Calculated properties

We ran r2SCAN-D4//ωB97X-D3(BJ) on the gas-phase dissociative electron attachment e⁻ + TiCp(NMe2)3 → TiCp(NMe2)2 + NMe2⁻ (remark: not checked against measurements) and found that its Eth (thermochemical, 0 K) is 2.36 eV.

We ran r2SCAN+rVV10 on the reaction O-[C4H12NSi]* + Mo(NtBu)2(NMe2)2 → O-Mo(NtBu)2(NMe2)* + [C4H12NSi]NMe2 (Mo(NtBu)2(NMe2)2 = bis(tert-butylimido)bis(dimethylamido)molybdenum) at a full inhibitor layer of bis(dimethylamino)dimethylsilane (bound by SiMe2(NMe2)2 + H* → SiC4H12N* + C2H7N; 1.8 per nm²) on a-Al₂O₃ with an OH site density of 7.2 sites/nm² (lateral cell area: 1.11 nm²) (remark: not checked against measurements; one patch of a glass that a learned potential made; the separated products may be too high; the slab has a lower form) and found that its ΔEr for non-interacting reactants going to non-interacting products is 0.34 eV.

When a C atom (bonded to 3 H and C) of intact adsorbed acetic acid on InGaZnO₄ (amorphous, 6.9 surface OH per nm²) (surface coverage 0.86 nm⁻²) is calculated with r2SCAN on r2SCAN+rVV10 geometries (remark: one small patch, and a learned potential made the glass; the surface is metastable, as it has a lower form), the C Bader charge (ground state) is -0.05 e, the net Bader charge of the core-ionized carbon atom, core-hole charge included is -1.13 e and the adsorbate's uptake of Bader electrons in response to core ionisation (overstates the charge transfer) is 0.13.

When Pd₂Zn intermetallic (Pnma) (r2SCAN-relaxed structure, b < a < c) is calculated with r2SCAN + Boltzmann transport with a constant relaxation time (remark: this method missed its lab check on Hall coefficients for a constant mean free path), the ordinary low-field Hall coefficient RH for B ∥ a at 295 K (negative for electrons) is -3.26 ×10⁻¹⁰ m³/C, the initial slope dρ_H/dB of the ordinary Hall resistivity for B ∥ b at 295 K (negative if electron-like) is -1.73 ×10⁻¹⁰ m³/C, the normal Hall coefficient at 295 K in a weak magnetic field parallel to c (negative for n-type conduction) is 0.386 ×10⁻¹⁰ m³/C and the orientationally averaged weak-field ordinary Hall coefficient at 295 K is -1.53 ×10⁻¹⁰ m³/C.

When the gas-phase reaction SiCl(OH)3 → SiCl(OH)2 + OH is calculated with a collision-limit estimate on CCSD(T)//PBE0-D3(BJ) (remark: not checked against measurements), the log₁₀ of the upper-bound high-pressure-limit rate coefficient in s⁻¹ at 200 °C is -43.8, the log₁₀ of the upper-bound high-pressure-limit rate coefficient in s⁻¹ at 300 °C is -32.9 and the log₁₀ of the upper-bound high-pressure-limit rate coefficient in s⁻¹ at 400 °C is -25.3.

When gaseous GeCl2Br (name: bromodichlorogermyl radical) is calculated with ωB97M-V//ωB97X-D3(BJ), the Cl 3p contribution to the orbital occupied by the extra electron at the optimized anion geometry is 29 %, the Ge 4s contribution to the orbital occupied by the extra electron at the optimized anion geometry is 25 %, the Br 4p contribution to the orbital occupied by the extra electron at the optimized anion geometry is 24 %, the Ge 4p contribution to the orbital occupied by the extra electron at the optimized anion geometry is 20 % and the root-mean-square (RMS) radius of the orbital occupied by the extra electron in the geometry-optimized anion is 2.2 Å.

We ran LAK on r2SCAN geometries on an O atom (bonded to 2 Ga and 2 Zn; 2.71 Å from the defect) at interstitial H (charge -1; as H on metal; nearest metals Zn at 1.6 Å, Ga at 2.2 Å, Ga at 2.4 Å, Ga at 2.9 Å and Ga at 3.0 Å) in amorphous Ga-Zn oxide (Ga:Zn = 1:1) (remark: such values missed their lab check; a learned potential made the glass; usually not the lowest form at this charge) and found that its ¹⁷O quadrupolar coupling constant C_Q is 2.56 MHz.

We ran rev-vdW-DF2 on AlMe2(OiPr) adsorbed on Ir(111), with a quarter layer of O in fcc hollows (2×2) (molecular adsorption, coverage 0.98 nm⁻²) (remark: not checked against measurements; counts from the monomer, though the vapour can be largely dimers; at best metastable, as a reacted form is lower in r2SCAN+rVV10) and found that its energy of adsorption, negative when adsorption is favorable is -2.03 eV.

When CH₃ adspecies on the Si-terminated (011) surface of PtSi (cell axes b < a < c) is calculated with detailed balance with unit sticking on rev-vdW-DF2 (remark: this method missed its lab check on binding energies), the log10 of the desorption rate constant in s⁻¹ at 200 °C is -14.7, the log10 of the desorption rate constant in s⁻¹ at 300 °C is -9.3 and the log10 of the desorption rate constant in s⁻¹ at 400 °C is -5.6.

We ran r2SCAN+rVV10 on a free-standing (100) film of 2 cation layers cut from polar orthorhombic (Pca21) HfO2 (polar axis c, in-plane lattice relaxed, with areas as cut, bare) (remark: not checked against measurements) and found that its total energy of the corresponding bulk phase relative to the bulk m-phase (P21/c) is 44.8 meV per cation.

When the Al + Ge system (two neutral atoms in free space) (lowest state identified, spin-unrestricted SCF) is calculated with scalar-relativistic r2SCAN, the expectation value of S² at a separation of 0.5 Å is 0.76, the expectation value of S² at a separation of 0.6 Å is 0.76, the expectation value of S² at a separation of 0.7 Å is 0.76, the expectation value of S² at a separation of 0.8 Å is 0.76, the expectation value of S² at a separation of 0.9 Å is 0.76 and the expectation value of S² at a separation of 1 Å is 0.76.

When interstitial oxygen near the interface between amorphous HfO₂ and the underlying amorphous InGaZn₄O₇ (3.1 Å into the amorphous InGaZn4O7 from interface 1, bonded to 1 Ga + 1 In + 2 Zn at charge 0, bonded to 1 Ga + 1 In + 2 Zn at charge -2) is calculated with r²SCAN (remark: one site in one model; the glass itself may hold the carrier; includes a wider rearrangement of the stack; the same calculation in HSE06 missed its lab check), the Fermi level above the amorphous InGaZn₄O₇ VBM at which charge states 0 and -2 have equal formation energy is 0.94 eV.

When surface-bound HF on silicon-terminated tetragonal MoSi₂(112) is calculated with r2SCAN+rVV10//rev-vdW-DF2 (remark: the same calculation in rev-vdW-DF2 missed its lab check on binding energies), the Gibbs adsorption energy within the harmonic approximation at 200 °C and 10 Pa is 0.63 eV, the Gibbs adsorption energy within the harmonic approximation at 300 °C and 10 Pa is 0.81 eV and the Gibbs adsorption energy within the harmonic approximation at 400 °C and 10 Pa is 1.00 eV.

We ran LAK + Boltzmann transport with a constant mean free path on full-Heusler Ni₂ZrSn (r²SCAN geometry) (remark: not checked against measurements) and found that its orbital magnetoresistance with the field perpendicular to the current (three-axis average, field × mean free path = 100 T nm) is 0.62 %, its orbital magnetoresistance with the field perpendicular to the current (three-axis average, field × mean free path = 1000 T nm) is 39 %, its orbital Δρ∥/ρ0 averaged over three axes at Bℓ = 100 T·nm is 0.15 % and its orbital Δρ∥/ρ0 averaged over three axes at Bℓ = 1000 T·nm is 2.5 %.

We ran r2SCAN + a Boltzmann-Landauer line model on a polycrystalline fcc Au interconnect line with no liner (aspect ratio 2, 295 K, diffuse walls, grain length = line width) (remark: not checked against measurements; some of the line model's inputs missed their lab checks; the functionals differ widely on the bulk resistivity; the grain boundaries' resistance may not be converged; the grain boundaries' resistance may depend on the cell) and found that its total resistivity at 8 nm trench width is 13.5 μΩ-cm, its total resistivity at 10 nm trench width is 11.4 μΩ-cm, its total resistivity at 15 nm trench width is 8.50 μΩ-cm, its total resistivity at 20 nm trench width is 7.05 μΩ-cm and its total resistivity at 50 nm trench width is 4.45 μΩ-cm.

When an In atom (bonded to 5 O; to 6 O without the defect; 2.24 Å from the defect) at an O vacancy (charge 0; the missing O was bonded to 4 In; nearest metals In at 1.9 Å, In at 2.1 Å, In at 2.2 Å, In at 2.4 Å and Zn at 3.5 Å) in amorphous In-Zn oxide (In:Zn = 1:1) is calculated with r²SCAN (remark: such values missed their lab check, which had only other elements; a learned potential made the glass; it may ionize in a larger cell), the ¹¹⁵In nuclear quadrupole coupling constant (C_Q) is -198 MHz and the EFG asymmetry parameter η is 0.66.

We ran transition-state theory on r2SCAN+rVV10 on a single copper adatom on Cu(100) under a 1.5% biaxial tensile strain (remark: not checked against measurements; the prefactor is assumed, and may be tenfold off) and found that its Γex per path for adatom exchange with a surface atom at 25 °C is 0.57 s⁻¹, its Γex per path for adatom exchange with a surface atom at 100 °C is 220 s⁻¹, its Γex per path for adatom exchange with a surface atom at 250 °C is 190000 s⁻¹ and its Γex per path for adatom exchange with a surface atom at 400 °C is 7.9e+06 s⁻¹.

We ran optB88-vdW//r2SCAN+rVV10 on the reaction C7H5O* + H2 → benzaldehyde + H* at a full inhibitor layer of benzaldehyde (bound by benzaldehyde → C7H5O* + ½ H2; 2.0 per nm²) on clean (110) surface of tungsten (lateral cell area: 1.48 nm²) (remark: r2SCAN+rVV10 missed its lab check on layers' densities and losses; a lower path may exist) and found that its Ea from the adsorbed state is 0.66 eV, its saddle-point energy relative to the isolated reactants is 0.66 eV and its greatest barrier out of a local minimum on the reaction path is 0.90 eV.

We ran ωB97M-V//PBE0-D3(BJ) on the gas-phase reaction MoO2Cl2(NH2Me) → MoO2Cl2 + MeNH2 (remark: this method missed its lab check) and found that its bond dissociation enthalpy at 298 K is 85.1 kJ mol⁻¹, its Gibbs free energy of reaction at 298 K and 1 bar is 35 kJ mol⁻¹, its Gibbs free energy of reaction at 500 K and 1 bar is 1 kJ mol⁻¹ and its Gibbs free energy of reaction at 700 K and 1 bar is -33 kJ mol⁻¹.

When TiI4 adsorbed on bare Mo(110) (coverage 0.89 per nm², intact) is calculated with rev-vdW-DF2 (remark: the same calculation in r2SCAN+rVV10 missed its lab check; partly dissociated, with a bond stretched by over 18%; at best metastable, as a reacted form is lower in r2SCAN+rVV10), the energy of adsorption, negative when adsorption is favorable is -5.83 eV.

When an extra Ru atom in porous organosilicate glass (SiCOH) with two methyl groups to three Si (charge 0, mean over cells' lowest sites) is calculated with HSE06 on r2SCAN geometries (remark: not checked against measurements; the glass is a bond-switching model), the incorporation energy relative to an isolated Ru atom is -1.29 eV.

When O vacancy in the vicinity of the a-Al₂O₃/a-HfO₂ interface (a-HfO₂ side, 5.2 Å from interface 2, site with 4 Hf nearest neighbors) is calculated with HISS (remark: one site in one model; a metastable level in HSE06; a lower structure may be missing; the same calculation in HSE06 missed its lab check), the Fermi level above the amorphous HfO₂ VBM at which charge states +2 and +1 have equal formation energy is 4.56 eV.

When the gas-phase dissociative electron attachment e⁻ + InF3(PMe3) → InF2(PMe3) + F⁻ is calculated with B2GP-PLYP-D3(BJ)//ωB97X-D3(BJ) (remark: not checked against measurements), the Eth (thermochemical, 0 K) is 1.48 eV.

When the point defect Ti_Ga in gallium arsenide GaAs (charge +1, atom: As with 1 Ti at 2.47 Å and 3 Ga at 2.49 Å, 2.5 Å from the defect) is calculated with PBEsol ΔSCF on r2SCAN geometries (remark: such values missed their lab check; one k-point can split like atoms by about 0.3 eV), the As 3d core-level shift (CLS) referenced to the ideal bulk crystal is 0.09 eV.

We ran r²SCAN on O vacancy in the vicinity of the a-SiO₂/a-Al₂O₃ interface (site in the amorphous Al₂O₃ film, 0.6 Å off interface 1, bonds to 1 aluminum and 1 silicon) (remark: one site in one model; a metastable level in HSE06; a lower structure may be missing; the same calculation in HSE06 missed its lab check) and found that its Fermi level above the amorphous Al₂O₃ VBM at which charge states +2 and +1 have equal formation energy is 2.30 eV.

When an interstitial N2 molecule in amorphous In-Ga-Zn oxide (In:Ga:Zn = 2:1:1) (at a site beside a void where it rests at charge 0 as an N2 molecule, with N bonded to no metal, and N bonded to no metal, Fermi level at the conduction band minimum, against N2 gas) is calculated with HSE (remark: a learned potential made the glass; not checked against measurements; without dispersion; one site in one model), the E_f (q = 0) is 0.18 eV.

We ran rev-vdW-DF2 on r2SCAN+rVV10 geometries on one CH4 molecule in SiN:H (amorphous, H content 20 at.%, model Si₄₄N₆₂H₂₆) (site of lowest insertion energy in one supercell, nearest atom of the unperturbed glass 2.72 Å from its center, tightest contact H–H 2.21 Å) (remark: not checked against measurements; the glass is a bond-switching model) and found that its E(host + dissolved gas) − E(host) − E(free gas) is -0.45 eV.

We ran binary-encounter-Bethe (BEB) theory on Hartree-Fock orbitals with an ωB97M-V threshold on gaseous ZrF4(SMe2) (name: (dimethyl sulfide)tetrafluorozirconium) (remark: not checked against measurements; Hartree-Fock's electronic state may differ from DFT's) and found that its electron-impact ionization rate constant (Maxwellian EEDF, Te = 2 eV) is 1.5e-16 m³/s, its electron-impact ionization rate constant (Maxwellian EEDF, Te = 3 eV) is 1.4e-15 m³/s, its electron-impact ionization rate constant (Maxwellian EEDF, Te = 5 eV) is 1.2e-14 m³/s and its electron-impact ionization rate constant (Maxwellian EEDF, Te = 10 eV) is 7.6e-14 m³/s.

When gaseous Al(iPr)2 (name: diisopropylaluminium) is calculated with r2SCAN-D4//ωB97X-D3(BJ), the IE_ad is 6.05 eV.

We ran r2SCAN+rVV10 on Mo6 cluster adsorbed on clean MgO(100) (without surface reaction) (remark: this method missed its lab check; the program warned about an electronic state; the flat form isn't level) and found that its energy of the heaped or upright form less the flat-lying form is -1.35 eV.

When tetraisopropoxohafnium adsorbed on a full inhibitor layer of acetylacetone (enol) (bound by Hacac + NH2* → C5H7O2* + NH3; 3.4 per nm²), less one molecule per cell, on amorphous Si3N4 with 4.3 NH2 and 4.3 NH per nm² (1.16 nm² cell) is calculated with r2SCAN+rVV10 (remark: crowded by its periodic images; one patch of a glass that a learned potential made; the slab has a lower form), the d(Hf_mol···O_inh), shortest is 2.26 Å, the height of the precursor Hf atom above the topmost heavy atom of the undisturbed layer is 2.3 Å and the net QTAIM (Bader) charge of the adsorbed species is -0.03 e.

We ran transition-state theory on r2SCAN+rVV10 on the reaction O-H* + MoO2Br2 → O-MoO2Br* + HBr on a-SiO₂ with an OH site density of 4.1 sites/nm² (1.45 nm² periodic slab, gas held at 10 Pa) (remark: not checked against measurements; one patch of a glass that a learned potential made; the slab has a lower form) and found that its Arrhenius-form activation energy for release of the gaseous product from the surface at 250 °C is 0.30 eV, its log10 of the prefactor of desorption of the gaseous product in s⁻¹ at 250 °C is 14.9 and its log10 k_des (k_des in s⁻¹) for the gaseous product at 250 °C is 12.0.